Simulation summary

- ordered Sn0.2Ge0.8 (R3m), ε_[0001] = +1.6%, uniaxial: DFT-PBEsol (remark: without LO-TO splitting) highest phonon wavenumber at q = 0 (without LO–TO splitting) 267 cm^-1
- CaMg2Hg2 (I4/mmm), in the CaMg2Au2 lattice: PET-MAD-S 1.6 (machine-learned potential) (remark: without LO-TO splitting) highest phonon wavenumber at q = 0 (without LO–TO splitting) 307 cm^-1
- ZrV2C2 (R-3m), in the TaV2C2 lattice: DFT-r2SCAN (remark: without LO-TO splitting) highest phonon wavenumber at q = 0 (without LO–TO splitting) 649 cm^-1
- HgSnS2 (P63mc): DFT (LDA) (remark: without LO-TO splitting) highest phonon wavenumber at q = 0 (without LO–TO splitting) 338 cm^-1
- Sn3SiO8 (R-3): rigid-ion Morse (force field) (remark: without LO-TO splitting) highest phonon wavenumber at q = 0 (without LO–TO splitting) 826 cm^-1
- AlGaSe5 (I-4): DFT-r2SCAN (remark: without LO-TO splitting) highest phonon wavenumber at q = 0 (without LO–TO splitting) 384 cm^-1
- YSc2AlN4 (R-3m), P = 6 GPa: DFT-PBEsol (remark: without LO-TO splitting) highest phonon wavenumber at q = 0 (without LO–TO splitting) 683 cm^-1
- V4C2AsSe (P-6m2): DFT-PBEsol (remark: without LO-TO splitting) highest phonon wavenumber at q = 0 (without LO–TO splitting) 668 cm^-1
- SrZnOTe (P63mc), +1.5% biaxial strain in (10-10), no Poisson relaxation: DFT-PBEsol (remark: without LO-TO splitting) highest phonon wavenumber at q = 0 (without LO–TO splitting) 560 cm^-1
- Ba2CoAl (R3m): DFT-HSE06 (remark: without LO-TO splitting) highest phonon wavenumber at q = 0 (without LO–TO splitting) 256 cm^-1
- Ta2WTi (Fm-3m): vdW-DF-cx (remark: without LO-TO splitting) highest phonon wavenumber at q = 0 (without LO–TO splitting) 232 cm^-1
- GeBi4Te7 (P-3m1), ε = -2.4% along [11-20], all other strain components zero: GFN1-xTB (tight binding) (remark: without LO-TO splitting) highest phonon wavenumber at q = 0 (without LO–TO splitting) 199 cm^-1
- Al5P3O3 (Pmm2): SOGGA (remark: without LO-TO splitting) highest phonon wavenumber at q = 0 (without LO–TO splitting) 1059 cm^-1
- BaRhCu2 (R3m): DFT-PBEsol (remark: without LO-TO splitting) highest phonon wavenumber at q = 0 (without LO–TO splitting) 240 cm^-1
- WRuAl2 (Cmcm): PET-MAD-S 1.6 (machine-learned potential) (remark: without LO-TO splitting) highest phonon wavenumber at q = 0 (without LO–TO splitting) 383 cm^-1
- Sc2InGaO6 (P-3m1), -3% uniaxial strain along [0001], other dimensions held: MACE-MPA-0 (machine-learned potential) (remark: without LO-TO splitting) highest phonon wavenumber at q = 0 (without LO–TO splitting) 616 cm^-1
- Ag2HgO4 (I41/a): DFT-r2SCAN (remark: without LO-TO splitting) highest phonon wavenumber at q = 0 (without LO–TO splitting) 606 cm^-1
- RbTlPb2Cl6 (R3): PET-OMAD-S (machine-learned potential) (remark: without LO-TO splitting) highest phonon wavenumber at q = 0 (without LO–TO splitting) 237 cm^-1
- AlAg2 (I4/mmm): PET-OMAD-S (machine-learned potential) (remark: without LO-TO splitting) highest phonon wavenumber at q = 0 (without LO–TO splitting) 214 cm^-1
- ordered In0.25Al0.75P (P3m1): DFT-PBEsol (remark: without LO-TO splitting) highest phonon wavenumber at q = 0 (without LO–TO splitting) 451 cm^-1
- K5PS (P4/mmm): BEEF-vdW (remark: without LO-TO splitting) highest phonon wavenumber at q = 0 (without LO–TO splitting) 172 cm^-1
- CaCu2 (Imma): DFT-PBEsol (remark: without LO-TO splitting) highest phonon wavenumber at q = 0 (without LO–TO splitting) 218 cm^-1
- ordered Sn0.375Ge0.375Si0.25 (P3m1): MACE-MPA-0 (machine-learned potential) (remark: without LO-TO splitting) highest phonon wavenumber at q = 0 (without LO–TO splitting) 361 cm^-1
- ordered In0.25Al0.75N (R3m): DFT-r2SCAN (remark: without LO-TO splitting) highest phonon wavenumber at q = 0 (without LO–TO splitting) 845 cm^-1